Computed values

| Crystal | Space group | Functional | Result |
|---|---|---|---|
| In3AsSe3 | Pmn21 | r2SCAN+rVV10 | In 5s orbital occupancy per atom 1.0; band center ε_5s − E_VBM of occupied In states -6.20 eV; In 5p orbital occupancy per atom 1.6; As 4s orbital occupancy per atom 1.5; band center ε_4s − E_VBM of occupied As states -10.90 eV; As 4p orbital occupancy per atom 3.8 |
| Ca₃Ag₈ | No. 12 | r²SCAN | mean Ca Bader volume 14.4 Å3; mean Ag Bader volume 25.0 Å3 |
| W3Se2S4 | P3m1 | r2SCAN+rVV10 | CBM effective mass 0.45 m_0 |
| Sr₂PtCu | No. 38 | r²SCAN | unscreened Drude ħω_p 3.79 eV; smallest principal Drude plasma energy ħω_p 2.81 eV; energy of the lowest-lying plasmon 6.66 eV; −ε′/ε″ (633 nm) 0.09; solar absorptivity of the opaque material 51 %; visible light transmittance of a 10 nm film 39 % |
| CaZrFe4Si4 | P4/mmm | r²SCAN | d ln M/d ln V 0.90; bulk modulus of elasticity 124 GPa |
| ordered Rb₀.₅Na₀.₅FeCl₄ | No. 12 | r2SCAN+U+rVV10 | ΔE to next VB (same spin) 0.00 eV |
| CaNiAl₄ | No. 51 | r²SCAN | ε_2^inter(3 eV) 18; ε_2^inter(5 eV) 6.5 |
| LaAgSn | P63mc | r²SCAN | density of states at the Fermi energy 0.082 per eV per atom |
| C₁₀H₁₁FINO₂ | No. 2 | r2SCAN+rVV10 | convex hull distance ΔE_hull 256 meV per atom; crystal binding energy relative to isolated atoms 4.72 eV per atom; mass density 2.05 g/cm³; formation energy with SOC -0.269 eV per atom |
| RbK₂Cu₃Sb₂ | No. 166 | r2SCAN+rVV10 | average partial charge on rubidium by Bader partitioning 0.75 e; average partial charge on potassium by Bader partitioning 0.75 e; average partial charge on copper by Bader partitioning -0.15 e; average partial charge on antimony by Bader partitioning -0.89 e |
| Ba3CaMo2O9 | C2 | r2SCAN+U | formation energy per atom -2.8 eV per atom |
| ScZrCSe | No. 186 | r²SCAN | ρλ along the worst axis 129 ×10⁻¹⁶ Ω m² |